Simulation summary

| crystal | symmetry | case | method | remark | formation enthalpy [eV] |
|---|---|---|---|---|---|
| Ca2MgZn3 | P63/mmc | neutral Ca vacancy, 36-atom cell, from the pure elements | r2SCAN+D3(BJ)-ATM | - | 1.5 |
| Y₃Ir₇Ni₂ | No. 12 | V_{Y}⁰ (20-fold site), supercell size: 36 atoms, reference: pure elements | DFT-PBEsol | - | 5.8 |
| Nb6MnRh | Pm-3 | neutral Mn-on-Nb antisite, 32-atom cell, from the pure elements | MACE-MPA-0 (machine-learned potential) | - | 0.6 |
| Zn₆SeTe₅ | No. 8 | V_{Zn}⁰ (site 3 of 6), supercell size: 36 atoms, reference: pure elements | DFT-r2SCAN | - | 2.6 |
| Ti₇Al₆ | No. 166 | V_{Ti}⁰ (16-fold site), Ti-rich environment, 52 atoms per supercell | DFT (LDA) | doubtful: it includes the strain energy of another functional's geometry | 2.9 |
| Sn3GeS3Se5 | P3m1 | neutral Se vacancy (site 2 of 5), 48-atom cell, from the pure elements | r2SCAN+rVV10 | - | 1.6 |
| Sn₃Si₅ | No. 115 | V_{Si}⁰ (next to 4 Si), Sn-rich environment, 32 atoms per supercell | DFT-PBEsol | - | 3.0 |
| VSnS₃Te | No. 156 | Vac_{V}⁰, supercell size: 24 atoms, reference: pure elements | DFT (LDA) | doubtful: it includes the strain energy of another functional's geometry | 2.6 |
| Ta₂W₃S₉Se | No. 160 | V_{S}⁰ (site 5 of 9), supercell size: 45 atoms, reference: pure elements | optB88-vdW | doubtful: it includes the strain energy of another functional's geometry | 3.2 |
| Na2HSI | P21/m | neutral Na vacancy (7-fold site), 40-atom cell, from the pure elements | DFT-r2SCAN | - | 3.9 |
| Cs₂NbClI₅ | No. 107 | V_{I}⁰ (site 1 of 2), supercell size: 36 atoms, reference: pure elements | DFT-r2SCAN | - | 1.8 |
| PbCdSeTe | No. 160 | Se_{Pb}⁰, supercell size: 28 atoms, reference: pure elements | PET-OMat-S (machine-learned potential) | - | 1.8 |